Computed values

* a 2-atom Mg cluster on bare Si(100), with buckled dimers (p(2×2)), lowest form found, unreacted with the surface: rev-vdW-DF2 (remark: the same calculation in r2SCAN+rVV10 missed its lab check; a cluster fell apart in this method) formation energy per metal atom (reference: bulk metal) -0.19 eV, cluster binding energy per atom with respect to atoms in vacuum (> 0 if bound) 1.56 eV
* F interstitial in amorphous In-Zn-O (In:Zn = 1:1): HSE (remark: a learned potential made the glass; not checked against measurements; a lower hop is often missed; one hop doesn't show how mobile it is) standard deviation across sites of the lowest single-hop activation energy of F, charge -1 0.43 eV
* substitutional As on the Al site near the interface of Al2O3 on cation-terminated In0.5Ga0.5As(001), 1.5 Å into the amorphous Al2O3 from interface 1, the upper cation-terminated (001) face of In0.5Ga0.5As against Al2O3, at a site bonded to 4 O: HISS (remark: one site in one model; includes a wider rearrangement of the stack; not converged with the cell's size; the same calculation in HSE06 missed its lab check) effective Hubbard correlation energy U of the defect at charge -1 -0.01 eV
* amorphous 2:3:1 indium-gallium-zinc oxide, O atom (neighbours Ga at 1.92 Å (which has 4 O), Ga at 1.93 Å (4 O), Zn at 2.22 Å (4 O), Zn at 2.25 Å (4 O); 1.72 Å from the defect) at an O vacancy (charge +2; the missing O was bonded to 2 Ga and 1 Zn; nearest metals Ga at 2.0 Å, Zn at 2.1 Å, Zn at 2.7 Å, Ga at 3.2 Å and Ga at 3.2 Å): r2SCAN with a full core hole (remark: such values missed their lab check; a learned potential made the glass; includes a lasting rearrangement of the glass) chemical shift of the O K absorption edge onset vs. the same atom with the defect absent 0.39 eV, centre-of-gravity shift of the O K-edge absorption spectrum with respect to the same atom in the defect-free cell -0.19 eV
* dissociation of adsorbed Ta(NH)Cl4 to adsorbed TaCl4 and NH on N-terminated ε-TaN(10-11): harmonic transition-state theory on r2SCAN+rVV10//rev-vdW-DF2 (remark: the same calculation in rev-vdW-DF2 missed its lab check on barriers; the saddle has no imaginary mode on a rigid slab; the barrier may be too low, as DFT didn't follow the whole path) base-10 logarithm of the per-site reverse rate constant in s⁻¹ at 300 °C and unit coverages -1.4
* the aqueous cleavage of the Si-O bond of SiF-O at a bridgehead of the cage Si(OSiH2O)3SiH (a cluster model of SiO2) by HF, 3 further explicit waters, etchant at 1 mol/L, associative path: ωB97M-V/C-PCM//B3LYP-D4 (remark: this method missed its lab check) activation free energy at 25 °C (largest rise from the reactants or any earlier minimum) 63.7 kJ/mol, log10 of the Eyring rate constant per bond (s⁻¹) at 25 °C and 1 M etchant 1.6
* Si0.5Ge0.5(100)-(2×1), with one H on each dimer atom, etch step (*Ge)(*Si)GeH2 + H(g) → (*Ge)GeH3 + *Si• (H• breaking the Ge-Si back bond, from the Ge side; once the site has reacted with 1 H2), at a site with one Ge that starts bonded to H at 1.53, H at 1.54, Si at 2.39 and Ge at 2.43 Å, whose 2.39 Å bond breaks, 1.22 nm² cell: r2SCAN+rVV10 (remark: one random arrangement of the alloy) vibrational zero-point correction to the product energy with respect to the infinitely separated reactants 0.19 eV
* MoP (space group P-6m2, #187), Ga_{i} migration: optB86b-vdW on r2SCAN geometries (remark: not checked against measurements) migration barrier within the (001) plane 0.85 eV, activation energy for migration in three dimensions 0.91 eV, solution energy at the highest saddle point, relative to bulk Ga 6.34 eV
* monoclinic HfO2 (space group P21/c, #14), lanthanum–tungsten defect pair (LaHf–WHf), charge -2, spin 3/2, about C1 symmetry, nucleus: Hf with 7 O at 2.06 to 2.19 Å, 3.2 Å from the atom with the most spin: DD-PBE0 on HSE06 geometries (remark: hardly checked against measurements for such a metal; the isotropic part lacks core polarization) isotropic component of the ¹⁷⁷Hf hyperfine tensor 7.71 MHz, ¹⁷⁷Hf dipolar HFC A_dip (A∥ = A_iso + 2A_dip) -0.13 MHz
* clean (110) surface of In0.5Ga0.5As, I atom (bonded to In of the surface) of reacted SiH2I2 (split into H2ISi (on As) and I (on In)), 0.69 nm⁻² coverage: PBEsol ΔSCF on r2SCAN+rVV10 geometries (remark: its lab check passed, but had no case like this; the alloy is an ordered stand-in; other products may be lower) binding energy Eb of the iodine 3d5/2 level with respect to the vacuum level of the surface without adsorbates (calibrated to one measured line) 623.78 eV
* Pd substituting for W in amorphous W2C, site-averaged: RPBE on r2SCAN geometries (remark: not checked against measurements; a learned potential made the glass; only 1 site gave a value; sites were chosen for an easy hop of the host's atom) binding energy with an adjacent tungsten vacancy, positive when binding is favorable -0.69 eV, vacancy-mediated migration barrier into an adjacent W vacancy 0.76 eV, vacancy-hop activation energy relative to W self-diffusion (migration barrier difference minus binding energy) 0.48 eV
* bare anatase TiO2(101), Mo atom (bonded to O and 4 Cl, and to O of the surface) of intact adsorbed MoOCl4, coverage 0.86 per nm²: r2SCAN on r2SCAN+rVV10 geometries (remark: partly dissociated, with a bond stretched by over 18%; at best metastable, as a reacted form is lower; less sure, as electrons probably drifted into a level that the hole pulls down) Bader charge of Mo with the core hole (hole charge included) 2.12 e, number of electrons gained by the adsorbate on core-hole formation from Bader analysis, which overestimates the charge transfer 0.48
* bond-breaking step MoOCl4* → MoOCl3* + Cl* on chlorine-precovered molybdenum (321), 7.2 Cl nm⁻², supercell area of 1.11 nm²: harmonic transition-state theory on optB88-vdW//rev-vdW-DF2 (remark: the same calculation in rev-vdW-DF2 missed its lab check on clean surfaces' barriers; an adsorbed state may be short-lived; it may split as it lands; the saddle has no imaginary mode on a rigid slab; the layer rearranges into a higher form than its reference, and a lower one may exist; may be too fast, as any rise to the separated fragments isn't counted) lg(k_fwd/s⁻¹) at 200 °C 11.9, lg(k_fwd/s⁻¹) at 300 °C 12.1, lg(k_fwd/s⁻¹) at 400 °C 12.3
* zinc blende ZnO with S on 2.08% of the anion sites, σ = 0, Zn48O47S supercell: DFT-LDA (remark: the same calculation in HSE06 missed its lab check) theoretical bandgap (counting any defect levels) 0.70 eV
* beta-Si3N4, magnesium–silicon defect pair (MgSi–SiN), N site surrounded by 3 Si atoms averaging 1.74 Å away, m_tot(q = +3) = 0 μB, m_tot(q = +2) = 1 μB: r²SCAN (remark: it has rearranged away from the named sites; such energies were too low in their lab check) vertical photoluminescence energy for electron capture at charge +3 2.15 eV, vertical optical transition energy for electron ionization at q = +2 4.13 eV, vertical photoluminescence energy for hole capture at charge +2 0.86 eV, vertical absorption energy for exciting a valence band electron to the defect at charge +3 2.84 eV
* clean (111) surface of Cu2O, C atom (in C4H10AlO; bonded to 3 H and C) of reacted AlMe2(OiPr) (split into C4H10AlO (on Cu and O) and CH3 (on O)), 0.81 nm⁻² coverage: PBEsol ΔSCF on r2SCAN+rVV10 geometries (remark: not checked against measurements; another termination may be more stable; the surface is metastable, as it has a lower form; includes a rearrangement of the slab; other products may be lower) ΔEB(C 1s) vs. C bonded to 3 H and C in AlMe2(OiPr)(g) -0.23 eV